Computed values

Within r²SCAN+U, triclinic As2CrO7 (space group P1, No. 1) is found to have a formation energy from the elements of -1.5 eV per atom.
Mn4Al5Cr3O16 (space group P2/m) was studied in r²SCAN+U, where its mean atomic volume equals 10 Å3/atom.
Within r²SCAN, Pt2Sb (space group I4/mcm) is found to have a net magnetization of 0.0 μB/atom.
LiB3O5 (space group C2221) was studied in r²SCAN, where its formation energy from the elements equals -2.4 eV per atom. Experiment gives Li2B6O10 (Pna21) a formation enthalpy of -1113.7 kcal/mol, or -2.683 eV/atom (polycrystal, 298 K, solution calorimetry).
Within PBEsol+DMFT at 600 K, paramagnetic, hexagonal F6MnSi (space group P63/m, No. 176) (double counting: following, kelvin: 600) is found to have a paramagnetic DMFT band gap of 8.1 eV, a maximum persistent local magnetic moment along one axis in the paramagnetic state (DMFT) of 4.9 μB and a largest single-axis instantaneous local moment from dynamical mean-field theory of 4.94 μB.
Within HSE, SrMn3O4 (space group I-42m) is found to have a theoretical band gap of 1.6 eV.
Within GGA-PBE, cubic IrTa3 (space group Pm-3n, No. 223) is found to have a mean atomic volume of 17 Å3/atom.
Within r²SCAN+rVV10, La3ThPSe5 (space group Pmn21) is found to have a formation energy from the elements of -2.2 eV per atom.
Within PBE0, trigonal F6Rb2Zr (space group P-3m1, No. 164) is found to have a theoretical lowest direct bandgap of 10.00 eV, a theoretical density of 3.84 g/cc and an E_compound − E_competing phases of -8 meV atom⁻¹.
Within r²SCAN+D3, triclinic Mg(OH)2·H2O (space group P1, No. 1) is found to have a theoretical density of 1.97 g/cc.
triclinic Hg2I6Ti (space group P-1, No. 2) was studied in HSE, where its theoretical lowest direct bandgap equals 1.42 eV.
cubic AsBa3I3 (space group I4132, No. 214) was studied in PBEsol, at 300 K with vibrations, where its PBEsol volume at 300 K including vibrational effects equals 45.56 Å3/atom.